Calculated properties

formula & space group & system & theory & remark & result \\
\hline
ordered GaTe$_{0.5}$S$_{0.5}$ & - & germanium incorporated on the gallium sublattice (next to 1 Ga, 1 S and 2 Te) in a sheet, 1/16 substitution & DFT-PBEsol & doubtful & substitution energy 1.25 eV \\
AuAg2Sn & P4/mmm & neutral Ag-on-Au antisite, 32-atom cell, from the pure elements & DFT-r2SCAN & - & formation energy 0.20 eV \\